Relaxed structures from a DFT study of a Si dangling bond (backed by three Si) near the interface of Al2O3 on Si(001)

They can include metastable forms and reference structures, such as a clean host or a free molecule. Learned potentials proposed many of the starting structures, and made any amorphous part.

A reaction's end (Al54H6NO93Si104, net moment 1 μB), relaxed in r2SCAN:
258
Lattice="10.8885 0 0 0 10.8885 0 0.0498 0.3116 31.9149" pbc="T T T"
O 4.044 7.087 0.089
Si 0.196 5.311 0.533
Si 5.107 5.918 0.536
Si 6.016 10.437 0.5
Si 8.362 2.585 0.551
Si 10.695 0.482 0.711
Si 2.527 3.228 0.68
Si 3.035 8.242 0.685
Si 7.743 8.799 0.838
Si 6.867 1.349 1.837
Si 1.372 6.968 1.801
Si 9.548 4.164 1.884
Si 6.786 6.955 1.894
Si 9.546 9.746 1.949
Si 1.427 1.585 1.965
Si 4.088 4.349 1.976
Si 4.292 9.686 1.97
Si 5.492 2.838 3.143
Si 2.841 0.174 3.219
Si 8.207 5.585 3.189
Si 0.047 8.309 3.197
Si 10.888 2.87 3.328
Si 2.696 5.668 3.31
Si 8.192 0.157 3.365
Si 5.512 8.291 3.381
Si 4.145 1.543 4.61
Si 6.84 4.21 4.55
Si 9.555 6.961 4.585
Si 1.425 9.688 4.556
Si 9.561 1.517 4.7
Si 1.373 4.26 4.657
Si 4.088 6.964 4.685
Si 6.867 9.656 4.72
Si 0.064 0.134 5.97
Si 5.472 0.17 6.005
Si 2.762 2.879 5.975
Si 8.184 2.894 5.994
Si 0.012 5.622 5.993
Si 5.48 5.564 5.951
Si 2.741 8.347 5.994
Si 8.235 8.287 6.022
Si 1.405 1.504 7.338
Si 4.125 4.23 7.33
Si 6.839 6.922 7.339
Si 9.6 9.673 7.345
Si 6.843 1.523 7.365
Si 9.552 4.248 7.351
Si 1.391 6.974 7.351
Si 4.104 9.691 7.356
Si 2.747 0.146 8.718
Si 8.231 0.148 8.697
Si 0.023 2.859 8.693
Si 5.469 2.886 8.705
Si 2.771 5.595 8.686
Si 8.2 5.593 8.721
Si 0.046 8.328 8.72
Si 5.475 8.304 8.691
Si 4.114 1.512 10.046
Si 1.396 4.231 10.036
Si 6.861 9.665 10.044
Si 9.565 1.504 10.1
Si 6.842 4.228 10.077
Si 4.129 6.939 10.076
Si 9.559 6.983 10.061
Si 1.387 9.678 10.104
Si 5.515 0.175 11.369
Si 2.737 2.848 11.391
Si 8.171 2.854 11.447
Si 0.037 5.612 11.375
Si 5.528 5.61 11.448
Si 2.753 8.291 11.426
Si 8.202 8.319 11.445
Si 0.021 0.137 11.485
Si 4.155 4.173 12.699
Si 9.534 4.287 12.716
Si 4.176 9.683 12.678
Si 1.398 1.517 12.815
Si 6.826 1.477 12.843
Si 1.373 6.93 12.788
Si 6.897 6.961 12.861
Si 9.513 9.676 12.86
Si 2.815 5.515 14.014
Si 10.837 2.938 14.066
Si 5.519 8.416 14.108
Si 2.847 10.984 14.067
Si 5.442 2.855 14.171
Si 8.265 5.566 14.237
Si 10.868 8.269 14.177
Si 8.145 0.141 14.287
Si 4.14 6.968 15.269
Si 1.438 4.188 15.373
Si 1.427 9.667 15.378
Si 9.494 1.653 15.532
Si 6.817 4.189 15.545
Si 4.096 1.463 15.564
Si 9.589 6.933 15.699
Si 6.759 9.67 15.725
Si 0.459 0.603 16.424
Si 2.159 2.28 16.573
Si 2.662 8.131 16.626
Si 5.676 5.897 16.652
Si 0.513 5.798 16.768
Si 7.947 2.722 17.046
Si 7.961 8.088 17.039
Si 5.585 0.418 17.097
O 1.568 7.009 17.192
O 6.839 6.891 17.319
O 6.958 1.374 17.52
H 4.874 5.358 17.77
O 3.589 8.722 17.801
H 0.155 0.322 17.858
O 2.203 2.35 18.241
O 0.427 5.027 18.217
O 8.504 8.744 18.411
O 8.276 3.337 18.483
O 5.193 0.361 18.743
Al 1.084 3.619 19.243
Al 1.614 0.846 19.278
O 1.51 10.02 19.29
Al 7.021 0.882 19.406
Al 3.733 8.271 19.456
O 8.784 0.606 19.606
O 2.527 4.67 19.574
O 5.436 7.622 19.595
O 0.35 2.051 19.686
Al 1.179 6.043 19.739
O 5.453 4.683 19.83
O 7.932 5.613 19.853
Al 8.65 9.637 19.936
Al 6.27 6.162 20.003
O 2.26 7.469 20.016
Al 7.616 3.776 20.14
O 10.703 7.198 20.089
O 6.582 2.282 20.328
O 6.91 10.169 20.346
Al 0.866 8.771 20.355
Al 4.439 11.086 20.421
O 2.895 1.042 20.51
Al 9.835 1.604 20.624
Al 3.925 4.42 20.563
O 0.323 4.669 20.592
Al 9.13 6.632 20.688
O 4.286 9.392 20.718
O 10.178 9.62 20.81
Al 6.027 8.703 20.977
O 8.089 8.104 21.082
O 9.073 3.137 21.162
O 4.143 3.032 21.629
O 6.115 6.614 21.769
O 5.217 0.727 21.939
O 10.62 0.931 22.043
O 3.419 5.489 21.996
Al 2.833 1.889 22.063
Al 5.855 2.493 22.068
O 6.935 4.049 22.058
Al 10.438 4.438 22.138
O 1.39 9.205 22.116
O 9.093 5.693 22.222
O 1.544 3.092 22.397
Al 10.659 10.036 22.515
Al 4.664 6.46 22.741
O 6.223 9.127 22.748
O 7.372 1.662 22.915
Al 8.228 8.442 22.872
Al 6.672 10.923 22.901
Al 8.335 3.11 22.967
Al 2.184 4.636 22.967
O 0.727 5.594 23.068
Al 7.235 5.568 23.077
O 10.011 8.303 23.187
O 8.359 10.212 23.243
O 2.195 0.867 23.337
O 3.996 7.955 23.272
O 10.079 3.171 23.445
Al 2.443 8.764 23.409
Al 0.442 1.814 23.502
Al 0.036 6.991 23.947
O 7.671 7.141 23.93
O 5.302 2.73 23.973
O 5.502 5.572 23.983
O 10.756 10.816 24.247
O 7.972 4.352 24.305
Al 5 9.168 24.282
O 3.003 4.137 24.429
O 5.742 10.821 24.506
O 1.482 7.837 24.579
Al 4.764 4.208 24.706
O 3.213 9.732 24.756
Al 9.137 10.479 24.826
Al 2.158 0.447 25.089
Al 5.086 1.42 25.091
O 1.052 2.06 25.294
O 10.273 6.181 25.375
Al 8.9 5.065 25.581
Al 7.411 7.662 25.597
O 3.457 1.574 25.702
O 5.741 8.287 25.66
O 8.534 9.04 25.692
Al 2.328 3.165 25.85
O 8.554 0.603 26.177
Al 2.049 8.465 26.18
O 7.734 6.106 26.422
O 1.446 10.237 26.43
O 4.505 4.339 26.487
O 5.876 2.011 26.573
O 1.862 4.917 26.559
O 9.893 4.241 26.818
O 3.498 7.433 26.754
Al 0.306 5.766 26.928
Al 3.411 5.7 27.063
Al 7.364 1.381 27.173
O 0.856 7.55 27.208
Al 8.219 9.762 27.339
Al 5.194 8.102 27.418
O 2.746 2.888 27.737
Al 4.728 2.861 27.686
Al 0.404 10.881 27.717
O 7.281 8.3 27.766
O 9.937 9.732 27.91
Al 9.685 2.983 27.985
Al 7.628 6.576 28.139
O 7.972 2.666 28.162
O 5.67 6.53 28.247
O 7.059 10.897 28.211
O 10.609 1.522 28.334
Al 10.645 8.153 28.45
O 4.688 9.427 28.363
O 9.471 6.873 28.494
O 0.551 5.249 28.7
O 4.427 1.346 28.796
O 3.336 5.279 28.849
Al 2.692 1.526 28.949
Al 1.927 4.191 28.881
O 1.778 10.92 28.927
O 5.612 3.775 28.958
Al 5.457 10.751 29.11
O 7.973 5.241 29.29
Al 5.019 5.401 29.422
Al 7.296 3.646 29.527
Al 9.838 5.398 29.6
O 9.917 3.532 29.667
O 1.639 2.685 29.882
O 0.333 8.676 29.962
Al 10.843 2.087 30.198
H 7.785 8.504 30.341
Al 1.355 9.955 30.386
H 9.332 8.953 30.754
O 5.792 10.836 30.818
O 5.57 5.584 31.028
O 0.403 0.454 31.051
O 7.543 3.168 31.142
N 8.483 8.47 31.086
O 10.22 6.057 31.172
H 8.817 7.498 31.191
O 2.632 9.537 31.402
H 3.393 2.933 31.504
O 9.783 2.005 31.849
O 1.449 4.578 31.909

A reaction's end (Al54H6NO93Si104, net moment 1 μB), relaxed in r2SCAN:
258
Lattice="10.8885 0 0 0 10.8885 0 0.0498 0.3116 31.9149" pbc="T T T"
O 1.425 4.244 0.037
O 4.027 7.084 0.107
Si 8.352 2.578 0.545
Si 0.214 5.3 0.521
Si 5.097 5.909 0.524
Si 5.987 10.433 0.504
Si 10.683 0.447 0.697
Si 2.544 3.196 0.696
Si 3.027 8.243 0.702
Si 7.726 8.782 0.686
Si 6.848 1.345 1.846
Si 1.366 6.963 1.808
Si 6.797 6.963 1.836
Si 9.545 4.168 1.87
Si 9.489 9.712 1.924
Si 1.418 1.559 1.965
Si 4.089 4.345 1.985
Si 4.284 9.68 1.99
Si 2.827 0.161 3.236
Si 5.498 2.845 3.156
Si 8.194 5.59 3.168
Si 0.03 8.317 3.19
Si 10.88 2.866 3.324
Si 2.694 5.666 3.313
Si 8.187 0.154 3.365
Si 5.531 8.276 3.361
Si 6.843 4.22 4.55
Si 4.143 1.541 4.603
Si 1.369 4.254 4.647
Si 9.546 6.959 4.569
Si 1.411 9.679 4.561
Si 9.554 1.515 4.693
Si 4.097 6.967 4.671
Si 6.864 9.646 4.71
Si 0.059 0.132 5.969
Si 5.476 0.163 5.995
Si 2.757 2.88 5.969
Si 8.181 2.9 5.991
Si 0.01 5.617 5.98
Si 5.48 5.567 5.951
Si 2.743 8.343 5.987
Si 8.232 8.288 6.016
Si 1.402 1.504 7.338
Si 4.121 4.232 7.327
Si 6.835 6.926 7.341
Si 1.39 6.971 7.345
Si 9.596 9.672 7.344
Si 6.839 1.524 7.359
Si 9.548 4.252 7.35
Si 4.103 9.689 7.353
Si 2.744 0.146 8.716
Si 8.225 0.149 8.695
Si 0.023 2.866 8.693
Si 5.467 2.888 8.702
Si 2.767 5.595 8.685
Si 8.197 5.595 8.722
Si 0.046 8.329 8.715
Si 5.474 8.309 8.693
Si 4.111 1.515 10.043
Si 1.394 4.234 10.036
Si 6.858 9.67 10.045
Si 9.562 1.508 10.093
Si 6.838 4.23 10.075
Si 4.126 6.942 10.072
Si 9.558 6.986 10.058
Si 1.385 9.678 10.1
Si 5.512 0.179 11.371
Si 2.735 2.851 11.392
Si 8.167 2.857 11.447
Si 0.034 5.616 11.376
Si 5.525 5.612 11.448
Si 2.751 8.294 11.427
Si 8.202 8.323 11.446
Si 0.019 0.14 11.482
Si 4.151 4.177 12.701
Si 9.53 4.291 12.716
Si 4.173 9.687 12.68
Si 1.394 1.52 12.815
Si 6.821 1.482 12.845
Si 1.371 6.933 12.79
Si 6.894 6.966 12.862
Si 9.511 9.682 12.862
Si 2.811 5.518 14.017
Si 10.833 2.941 14.066
Si 5.518 8.421 14.11
Si 2.844 10.99 14.068
Si 5.438 2.86 14.174
Si 8.261 5.57 14.238
Si 10.867 8.274 14.178
Si 8.139 0.146 14.287
Si 4.137 6.972 15.267
Si 1.432 4.19 15.375
Si 1.425 9.675 15.378
Si 9.487 1.659 15.531
Si 6.814 4.193 15.546
Si 4.089 1.469 15.567
Si 9.586 6.939 15.697
Si 6.754 9.68 15.729
Si 0.446 0.604 16.426
Si 2.149 2.281 16.581
Si 2.662 8.138 16.625
Si 5.671 5.901 16.655
Si 0.508 5.803 16.77
Si 7.959 8.095 17.038
Si 5.58 0.43 17.105
Si 7.943 2.728 17.053
O 1.562 7.017 17.171
O 6.838 6.898 17.299
O 6.953 1.383 17.519
H 4.874 5.359 17.772
O 3.594 8.718 17.798
H 0.13 0.313 17.852
O 2.198 2.352 18.243
O 0.423 5.033 18.214
O 8.505 8.749 18.405
O 8.278 3.35 18.482
O 5.18 0.376 18.741
Al 1.609 0.85 19.292
Al 1.065 3.625 19.254
O 1.504 10.026 19.273
Al 7.015 0.888 19.419
Al 3.738 8.265 19.457
O 8.776 0.612 19.607
O 2.509 4.67 19.586
O 5.439 7.618 19.594
O 0.337 2.052 19.677
O 5.429 4.695 19.831
Al 1.167 6.046 19.758
O 7.926 5.618 19.865
Al 8.641 9.637 19.939
Al 6.263 6.159 20.035
O 2.253 7.473 20.002
O 10.694 7.203 20.095
Al 7.628 3.782 20.156
O 6.581 2.297 20.327
Al 0.86 8.78 20.349
O 6.901 10.164 20.323
Al 4.431 0.2 20.427
O 2.887 1.046 20.517
Al 9.827 1.606 20.629
Al 3.91 4.425 20.575
O 0.294 4.675 20.588
Al 9.124 6.636 20.712
O 4.285 9.393 20.709
O 10.174 9.627 20.794
Al 6.029 8.702 20.98
O 8.08 8.11 21.094
O 9.07 3.138 21.167
O 4.138 3.033 21.631
O 6.106 6.625 21.785
O 5.228 0.73 21.93
O 10.623 0.929 22.033
O 3.406 5.494 22.001
Al 2.818 1.906 22.066
Al 5.853 2.501 22.075
O 6.932 4.059 22.069
O 1.38 9.215 22.103
Al 10.435 4.433 22.151
O 9.087 5.691 22.239
O 1.529 3.11 22.383
Al 10.643 10.033 22.506
O 6.223 9.134 22.745
Al 4.652 6.465 22.751
O 7.369 1.67 22.92
Al 8.207 8.437 22.904
Al 6.672 10.929 22.908
Al 8.327 3.122 22.992
Al 2.173 4.644 22.978
O 0.716 5.599 23.069
Al 7.226 5.575 23.117
O 3.979 7.966 23.245
O 10 8.3 23.172
O 8.362 10.22 23.228
O 2.187 0.885 23.336
O 10.073 3.161 23.448
Al 2.424 8.766 23.402
Al 0.431 1.802 23.51
O 5.296 2.73 23.974
O 5.485 5.568 23.986
Al 10.896 6.986 23.958
O 7.66 7.139 23.975
O 10.755 10.827 24.235
O 7.961 4.354 24.332
Al 4.985 9.172 24.265
O 2.993 4.13 24.429
O 5.737 10.824 24.5
O 1.462 7.841 24.568
Al 4.753 4.204 24.711
O 3.201 9.744 24.731
Al 9.141 10.482 24.814
Al 2.16 0.447 25.089
Al 5.086 1.419 25.095
O 1.049 2.055 25.297
O 10.249 6.169 25.38
Al 8.854 5.082 25.637
O 5.702 8.274 25.617
O 3.457 1.573 25.704
Al 7.402 7.67 25.676
O 8.582 9.034 25.658
Al 2.319 3.166 25.856
O 8.539 0.581 26.182
Al 2.027 8.452 26.177
O 1.442 10.232 26.429
O 4.49 4.332 26.488
O 7.714 6.104 26.503
O 5.881 2.006 26.576
O 1.853 4.911 26.566
O 3.477 7.436 26.74
O 9.884 4.223 26.823
Al 0.281 5.756 26.934
Al 3.403 5.707 27.068
Al 7.362 1.368 27.19
O 0.843 7.536 27.191
Al 8.234 9.77 27.3
Al 5.183 8.113 27.387
O 7.236 8.318 27.589
O 2.738 2.876 27.735
Al 4.728 2.861 27.681
Al 0.407 10.873 27.722
O 9.937 9.729 27.931
Al 9.682 2.99 28.011
O 7.977 2.635 28.187
O 5.623 6.553 28.247
O 7.076 10.883 28.236
O 10.621 1.522 28.336
Al 7.604 6.659 28.272
O 4.68 9.438 28.344
O 9.486 6.866 28.481
Al 10.654 8.142 28.451
O 0.535 5.221 28.698
O 4.436 1.347 28.791
O 3.321 5.27 28.848
Al 2.704 1.522 28.947
Al 1.919 4.18 28.863
O 1.784 10.922 28.933
O 5.607 3.777 28.951
Al 5.46 10.744 29.109
O 8.002 5.188 29.269
Al 5.006 5.405 29.409
Al 7.285 3.633 29.525
Al 9.824 5.404 29.607
O 9.929 3.508 29.704
O 1.661 2.677 29.898
O 0.445 8.608 29.93
H 7.522 7.637 30.027
Al 10.865 2.071 30.184
H 8.218 9.529 30.317
Al 1.37 9.936 30.376
O 5.753 10.872 30.83
H 9.238 8.346 30.858
N 8.292 8.725 30.933
O 0.389 0.431 31.048
O 5.512 5.527 31.037
O 7.523 3.143 31.148
O 10.276 6.045 31.164
H 3.415 2.882 31.539
O 2.614 9.581 31.465
O 9.77 1.98 31.896

A reaction's end (Al54H6NO93Si104, net moment 1 μB), relaxed in r2SCAN:
258
Lattice="10.8885 0 0 0 10.8885 0 0.0498 0.3116 31.9149" pbc="T T T"
O 1.438 4.25 0.033
O 4.037 7.094 0.115
Si 0.225 5.301 0.523
Si 5.112 5.923 0.535
Si 5.986 10.445 0.498
Si 8.372 2.586 0.552
Si 7.731 8.8 0.648
Si 10.7 0.455 0.695
Si 2.553 3.198 0.697
Si 3.035 8.252 0.708
Si 6.857 1.351 1.839
Si 1.372 6.968 1.806
Si 6.809 6.988 1.839
Si 9.554 4.178 1.879
Si 9.491 9.716 1.9
Si 1.429 1.565 1.972
Si 4.099 4.349 1.981
Si 4.291 9.692 1.994
Si 2.834 0.167 3.242
Si 5.509 2.852 3.153
Si 8.197 5.603 3.168
Si 0.029 8.324 3.179
Si 10.888 2.871 3.327
Si 2.701 5.668 3.31
Si 8.192 0.151 3.354
Si 5.533 8.283 3.364
Si 6.85 4.227 4.549
Si 4.153 1.548 4.603
Si 1.378 4.259 4.648
Si 9.552 6.966 4.567
Si 1.412 9.683 4.557
Si 9.557 1.514 4.686
Si 4.1 6.971 4.67
Si 6.87 9.651 4.708
Si 5.485 5.572 5.949
Si 0.063 0.136 5.966
Si 5.484 0.168 5.995
Si 2.765 2.885 5.969
Si 8.186 2.901 5.985
Si 0.016 5.623 5.978
Si 2.744 8.346 5.984
Si 8.238 8.293 6.015
Si 1.407 1.508 7.334
Si 4.128 4.236 7.327
Si 9.554 4.254 7.345
Si 6.84 6.93 7.338
Si 1.394 6.975 7.345
Si 4.107 9.692 7.348
Si 9.601 9.676 7.344
Si 6.845 1.528 7.359
Si 2.749 0.148 8.713
Si 8.23 0.152 8.694
Si 0.029 2.869 8.689
Si 5.472 2.891 8.701
Si 2.772 5.599 8.684
Si 8.202 5.597 8.717
Si 0.05 8.333 8.715
Si 5.478 8.312 8.69
Si 4.116 1.517 10.04
Si 1.399 4.236 10.034
Si 6.862 9.672 10.042
Si 9.568 1.511 10.091
Si 6.844 4.233 10.072
Si 4.131 6.945 10.071
Si 9.562 6.987 10.055
Si 1.391 9.681 10.098
Si 5.517 0.181 11.368
Si 2.739 2.853 11.39
Si 8.173 2.859 11.445
Si 0.039 5.617 11.374
Si 5.53 5.614 11.446
Si 2.756 8.296 11.425
Si 8.206 8.324 11.443
Si 0.024 0.143 11.48
Si 4.157 4.179 12.698
Si 9.536 4.293 12.714
Si 4.178 9.689 12.678
Si 1.399 1.522 12.813
Si 6.826 1.483 12.843
Si 1.376 6.935 12.788
Si 6.899 6.967 12.86
Si 9.516 9.683 12.858
Si 2.816 5.52 14.014
Si 10.838 2.942 14.064
Si 5.522 8.422 14.107
Si 2.849 10.991 14.066
Si 5.443 2.861 14.172
Si 8.266 5.571 14.236
Si 10.871 8.275 14.175
Si 8.145 0.146 14.284
Si 4.142 6.973 15.265
Si 1.438 4.191 15.371
Si 1.429 9.674 15.376
Si 9.493 1.658 15.529
Si 6.819 4.193 15.544
Si 4.095 1.47 15.565
Si 9.591 6.939 15.694
Si 6.76 9.678 15.725
Si 0.454 0.606 16.423
Si 2.155 2.282 16.577
Si 2.666 8.138 16.624
Si 5.676 5.902 16.651
Si 0.514 5.803 16.765
Si 7.947 2.726 17.049
Si 7.964 8.094 17.037
Si 5.585 0.426 17.101
O 1.568 7.016 17.174
O 6.843 6.898 17.302
O 6.958 1.379 17.517
H 4.876 5.362 17.768
O 3.595 8.721 17.799
H 0.141 0.318 17.852
O 2.199 2.352 18.241
O 0.428 5.032 18.21
O 8.511 8.748 18.405
O 8.282 3.346 18.479
O 5.187 0.367 18.74
Al 1.069 3.623 19.25
Al 1.613 0.848 19.286
O 1.504 10.024 19.278
Al 7.021 0.882 19.413
Al 3.74 8.266 19.456
O 8.783 0.607 19.605
O 2.513 4.67 19.584
O 5.442 7.62 19.593
O 0.344 2.05 19.682
Al 1.172 6.046 19.749
O 5.435 4.693 19.823
O 7.93 5.615 19.858
Al 8.649 9.634 19.939
Al 6.267 6.159 20.021
O 2.258 7.471 20.005
Al 7.627 3.778 20.148
O 10.7 7.204 20.091
O 6.582 2.29 20.321
O 6.908 10.162 20.328
Al 0.865 8.778 20.355
Al 4.437 11.086 20.426
O 2.892 1.042 20.513
Al 9.833 1.6 20.629
Al 3.916 4.423 20.567
O 0.295 4.676 20.581
Al 9.13 6.631 20.701
O 4.287 9.39 20.713
O 10.177 9.626 20.807
Al 6.031 8.701 20.98
O 8.089 8.106 21.088
O 9.074 3.133 21.162
O 4.14 3.031 21.624
O 6.112 6.621 21.776
O 5.228 0.726 21.933
O 10.621 0.929 22.043
O 3.417 5.493 21.996
Al 2.821 1.902 22.061
Al 5.855 2.496 22.068
O 6.934 4.054 22.053
Al 10.445 4.434 22.145
O 1.388 9.209 22.111
O 9.093 5.688 22.23
O 1.532 3.109 22.378
Al 10.651 10.033 22.518
Al 4.662 6.461 22.748
O 6.228 9.132 22.747
O 7.374 1.665 22.908
Al 8.22 8.443 22.888
Al 6.677 10.927 22.91
Al 8.334 3.114 22.971
Al 2.184 4.64 22.971
O 0.73 5.6 23.059
Al 7.232 5.571 23.092
O 10.008 8.3 23.182
O 8.365 10.216 23.247
O 2.187 0.884 23.334
O 3.996 7.958 23.266
O 10.078 3.168 23.447
Al 2.442 8.767 23.406
Al 0.435 1.805 23.511
Al 10.919 6.989 23.949
O 7.664 7.144 23.95
O 5.301 2.728 23.965
O 5.498 5.566 23.983
O 10.758 10.815 24.246
O 7.961 4.346 24.306
Al 4.996 9.173 24.283
O 3.004 4.123 24.421
O 5.749 10.824 24.507
O 1.48 7.839 24.572
Al 4.763 4.202 24.709
O 3.22 9.752 24.726
Al 9.14 10.487 24.838
Al 2.163 0.443 25.088
Al 5.086 1.421 25.09
O 1.05 2.055 25.294
O 10.261 6.163 25.361
Al 8.885 5.058 25.587
Al 7.406 7.671 25.632
O 3.458 1.575 25.703
O 5.724 8.285 25.658
O 8.534 9.053 25.698
Al 2.322 3.163 25.852
O 8.573 0.625 26.178
Al 2.027 8.441 26.19
O 7.726 6.094 26.433
O 1.457 10.221 26.428
O 4.496 4.338 26.487
O 1.856 4.915 26.535
O 5.881 2.026 26.561
O 9.881 4.223 26.81
O 3.487 7.429 26.758
Al 0.293 5.741 26.916
Al 3.394 5.696 27.064
Al 7.361 1.374 27.165
O 0.832 7.518 27.183
Al 5.191 8.097 27.424
Al 8.228 9.751 27.366
O 2.731 2.889 27.738
Al 4.727 2.858 27.68
O 7.27 8.281 27.72
Al 0.414 10.862 27.721
O 9.954 9.713 27.909
Al 9.683 2.969 27.985
O 7.97 2.646 28.169
Al 7.627 6.569 28.157
O 7.027 10.882 28.177
O 10.634 1.519 28.318
O 5.666 6.527 28.259
O 4.686 9.404 28.396
O 9.461 6.868 28.505
Al 10.653 8.132 28.455
O 0.533 5.217 28.683
O 4.421 1.343 28.77
O 3.325 5.269 28.849
Al 2.69 1.527 28.947
Al 1.916 4.179 28.892
O 1.788 10.92 28.929
O 5.61 3.764 28.96
Al 5.447 10.751 29.113
O 7.971 5.218 29.288
Al 5.012 5.389 29.419
Al 7.298 3.626 29.528
Al 9.827 5.394 29.609
O 9.908 3.505 29.675
O 1.64 2.677 29.899
O 0.491 8.589 29.909
Al 10.835 2.054 30.183
H 7.616 8.637 30.22
Al 1.379 9.934 30.378
H 8.746 10.811 30.359
H 9.175 8.339 30.774
O 5.706 10.895 30.834
N 8.311 8.851 30.923
O 5.534 5.563 31.035
O 0.428 0.442 31.059
O 7.545 3.17 31.157
O 10.286 6.028 31.159
H 3.417 2.886 31.532
O 2.622 9.585 31.469
O 9.813 2.017 31.904
